First-principles data

compound & system & theory & remark & result \\
\hline
a Si vacancy near the interface of SiO2 on 4H-SiC(1-100) & 2.8 Å into the 4H-SiC from interface 1, at a site bonded to 4 C & HSE06 & one site in one model; the defect moves or rebonds away from this site & net spin magnetic moment in charge state 0 2 μ_B; d$_{min}$(C–C) across the vacancy, q = 0 1.57 Å; largest atomic Hirshfeld spin population, on C, charge state 0 0.49 μ_B \\
V_O with 2 N substituting for 2 adjacent O, near the amorphous Al$_2$O$_3$/amorphous SiO$_2$ interface & 0.6 Å into the amorphous Al2O3 from interface 1 & HSE06 & one site in one model; involves a charge at which two N have bonded as N2 or its anion; the defect moves or rebonds away from this site & net spin magnetic moment in charge state +3 1 μ_B; largest atomic Hirshfeld spin population, on N, charge state +3 0.58 μ_B \\
Si-site Zn near the a-SiO$_2$/a-InGaZnO$_4$ interface & 2.3 Å into the amorphous SiO2 from interface 1, at a site bonded to 4 O & HSE06 & one site in one model & net spin magnetic moment in charge state -1 1 μ_B; shortest bond length of the Zn atom, to O, charge state -1 1.821 Å; IAO-based partial atomic charge on Zn at total charge -1 1.53 e; largest atomic Hirshfeld spin population, on O, charge state -1 0.89 μ_B \\
system of one Cl atom and an unsupported 1H-WS$_2$ monolayer with one vacant S site in its upper face & where it lands from above & HSE06-D3(BJ) on r2SCAN+rVV10 geometries & - & total magnetic moment 1 μ_B; calculated electronic bandgap at the Gamma point (periodic sheet, 80 atoms) 1.10 eV \\
free-standing 2H-MoSe$_2$ monolayer with Nb at the Se site & - & HSE06 & such sites, shapes and spins missed their lab check & total spin moment, charge state +1 0.0 μ_B; nearest-neighbour Nb–Mo distance in charge state +1 2.54 Å; Bader partial charge on the Nb atom, cell charge +1 0.95 e; total spin moment, charge state 0 1 μ_B; nearest-neighbour Nb–Mo distance in charge state 0 2.61 Å; Bader partial charge on the Nb atom, cell charge 0 0.88 e \\
interstitially incorporated C close to where the Al$_2$O$_3$ film meets the 4H-SiC(0001) substrate & 0.6 Å into the amorphous Al2O3 from interface 2, the C face, (000-1), of 4H-SiC against Al2O3, bonded to 1 C + 1 O at charge +2, bonded to 1 Al + 1 C + 1 O at charge -4 & HSE06 & one site in one model & net spin magnetic moment in charge state -4 0.00 μ_B; shortest bond length of the C atom, to O, charge state -4 1.285 Å; IAO-based partial atomic charge on C at total charge -4 0.10 e \\
an extra Ti atom in silicon-rich hydrogenated amorphous silicon nitride (SiN:H) with 13% H & charge 0, mean over cells & r²SCAN & the glass is a bond-switching model & net magnetic moment (spin) before the hop 1 μ_B; nearest-neighbour distance of Ti in the initial state of migration 1.89 Å; strain energy of the amorphous host at the initial state of the hop 6.12 eV \\
H_i in the interface region of Al$_2$O$_3$ on In-terminated InAs(001) & 0.1 Å into the amorphous Al2O3 from interface 2, the lower cation-terminated (001) face of InAs against Al2O3, bonded to 1 O at charge +1, bonded to 1 O at charge -1 & HSE06 & one site in one model & net spin magnetic moment in charge state +1 0.00 μ_B; shortest bond length of the H atom, to O, charge state +1 0.965 Å; IAO-based partial atomic charge on H at total charge +1 0.37 e \\
interstitial Si near the interface of HfO2/SiO2 on Si(001) & 1.7 Å into the amorphous SiO2 from interface 2, the first interface of SiO2 with HfO2, bonded to 2 O at charge +2, bonded to 3 O + 1 Si at charge 0 & HSE06 & one site in one model & net spin magnetic moment in charge state +1 1 μ_B; shortest bond length of the Si atom, to O, charge state +1 1.760 Å; IAO-based partial atomic charge on Si at total charge +1 0.55 e; largest atomic Hirshfeld spin population, on Si, charge state +1 0.54 μ_B \\
Ge vacancy near the interface of pseudomorphic Si on Si0.75Ge0.25(001) & 7.5 Å into the Si0.75Ge0.25 from interface 1, at a site bonded to 2 Ge + 2 Si & HSE06 & one site in one model & net spin magnetic moment in charge state +1 1 μ_B; shortest Si-Ge distance across the vacancy in charge state +1 3.76 Å; largest atomic Hirshfeld spin population, on Ge, charge state +1 0.41 μ_B \\
Sb on Si's site near the interface of SiO2 on Si(001) (model 3) & 1.2 Å into the amorphous SiO2 from interface 2, at a site bonded to 4 O & HSE06 & one site in one model & net spin magnetic moment in charge state -1 0.00 μ_B; shortest bond length of the Sb atom, to O, charge state -1 1.961 Å; IAO-based partial atomic charge on Sb at total charge -1 1.52 e \\
V_O + NH complex near the a-HfO$_2$/a-InGaZn$_4$O$_7$ interface & 0.2 Å into the amorphous HfO2 from interface 1 & HSE06 & one site in one model; the passivant doesn't stay bonded at the defect; the defect moves or rebonds away from this site & net spin magnetic moment in charge state +4 2 μ_B; largest atomic Hirshfeld spin population, on N, charge state +4 1.14 μ_B \\
near-interfacial Zn_i defect in an a-Al$_2$O$_3$/a-InGaZn$_4$O$_7$ stack & 6.9 Å into the amorphous InGaZn4O7 from interface 2, bonded to 4 O at charge +2 & HSE06 & one site in one model; the defect moves or rebonds away from this site & net spin magnetic moment in charge state +2 0.00 μ_B; shortest bond length of the Zn atom, to O, charge state +2 1.873 Å; IAO-based partial atomic charge on Zn at total charge +2 1.49 e \\
a Ga vacancy with added 2 H near the interface of Si3N4 on the polar faces of Al0.25Ga0.75N & 3.2 Å into the Al0.25Ga0.75N from interface 1, the metal face, (0001), of Al0.25Ga0.75N against Si3N4 & HSE06 & one site in one model & net spin magnetic moment in charge state +1 0.00 μ_B \\
interstitial oxygen near the interface between Si$_2$N$_2$O and Si(001) & 1.8 Å into the Si from interface 2, bonded to 2 Si at charge 0, bonded to 2 Si at charge -2 & HSE06 & one site in one model & net spin magnetic moment in charge state -2 0.00 μ_B; shortest bond length of the O atom, to Si, charge state -2 1.723 Å; IAO-based partial atomic charge on O at total charge -2 -0.96 e \\
O vacancy with added N near the interface of orthorhombic HfO$_2$(100) on amorphous SiO$_2$ & 0.3 Å into the orthorhombic HfO2 from interface 1 & HSE06 & one site in one model; the defect moves or rebonds away from this site & net spin magnetic moment in charge state +5 0.00 μ_B; shortest bond length of the N atom, to O, charge state +5 1.199 Å; IAO-based partial atomic charge on N at total charge +5 0.32 e \\
a Ga vacancy near the interface of HfO2 on GaN(0001) & 0.9 Å into the GaN from interface 1, the Ga face, (0001), of GaN against HfO2, at a site bonded to 3 N + 1 O & HSE06 & one site in one model & net spin magnetic moment in charge state 0 1 μ_B; d$_{min}$(N–N) across the vacancy, q = 0 1.42 Å; largest atomic Hirshfeld spin population, on N, charge state 0 0.67 μ_B \\
interstitial hydrogen close to the interface of o-HfO$_2$(100) with amorphous Al$_2$O$_3$ & 3.5 Å into the amorphous Al2O3 from interface 1, bonded to 1 O at charge +1, bonded to 2 Al at charge -1 & HSE06 & one site in one model & net spin magnetic moment in charge state 0 1 μ_B; IAO-based partial atomic charge on H at total charge 0 0.04 e; largest atomic Hirshfeld spin population, on H, charge state 0 0.41 μ_B \\
(V_O + H) near the interface of polar-oriented GaN with overlying SiO$_2$ & 5.8 Å into the amorphous SiO2 from interface 1, the Ga face, (0001), of GaN against SiO2 & HSE06 & one site in one model; the passivant doesn't stay bonded at the defect; the defect moves or rebonds away from this site & net spin magnetic moment in charge state +3 0.00 μ_B; shortest bond length of the H atom, to O, charge state +3 0.969 Å; IAO-based partial atomic charge on H at total charge +3 0.46 e \\
dangling bond of N3≡Si• type near the GaN(1$\bar{1}$00)/Si$_3$N$_4$ interface & 4.5 Å into the amorphous Si3N4 from interface 1 & HSE06 & one site in one model & net spin magnetic moment in charge state 0 1 μ_B; shortest bond length of the Si atom, to N, charge state 0 1.695 Å; IAO-based partial atomic charge on Si at total charge 0 1.12 e; largest atomic Hirshfeld spin population, on Si, charge state 0 0.56 μ_B \\